Simulation summary

## Ca/Sn co-doped rocksalt GaN with 16.7% Ca and 16.7% Sn on the cation sites, 0 GPa, Ga₃₂Ca₈Sn₈N₄₈ quasirandom supercell, single configuration
r²SCAN+rVV10 results
effective coordination number (ECN) of N: 4.0
mean N bond length: 2.073 Å

## GaN with dual cation substitution by Li (4.17%) and Hf (8.33%) in the layered-hexagonal (h-BN-type) phase, layers held planar, 0 GPa, Ga₄₂Hf₄Li₂N₄₈ quasirandom supercell, single configuration
r²SCAN+rVV10 results
effective coordination number (ECN) of N: 3.7
mean N bond length: 1.965 Å

## zb-GaN:Sr,Si with Sr on 8.33% and Si on 8.33% of cation sites, 0 GPa, Ga₄₀Sr₄Si₄N₄₈ quasirandom supercell, single configuration
r²SCAN+rVV10 results
effective coordination number (ECN) of N: 3.6
mean N bond length: 1.929 Å

## rock salt GaN with Mg on 16.7% of the cation sites and Ge on 16.7% of the cation sites, stress-free, one quasi-random Ga32Mg8Ge8N48 cell
r²SCAN+rVV10 results
effective coordination number (ECN) of N: 5.8
mean N bond length: 2.099 Å

## Mg/Ge co-doped rocksalt GaN with 4.17% Mg and 4.17% Ge on the cation sites, 0 GPa, Ga₄₄Mg₂Ge₂N₄₈ quasirandom supercell, single configuration
r²SCAN+rVV10 results
effective coordination number (ECN) of N: 5.9
mean N bond length: 2.103 Å

## wurtzite GaN with Mg on 16.7% of the cation sites and Ti on 16.7% of the cation sites, (0001) film at +2% biaxial strain, one quasi-random Ga32Mg8Ti8N48 cell
r²SCAN+rVV10 results
effective coordination number (ECN) of N: 3.9
mean N bond length: 1.973 Å